Simulation summary

Q: What does GGA-PBE give for Na4O4Pt (I4/m)?
A: The volume per atom is 13.8 Å³ per atom.

Task: estimate the GGA-PBE result for Ge2Hg3MgSe8 (C2) (biaxially strained by +1.6% in the (001) plane).
Answer: volume per atom 28.6 Å³ per atom